Computed values

1. CdI₂, two-dimensional structure: DFT (PBEsol) ionization potential 6.29 eV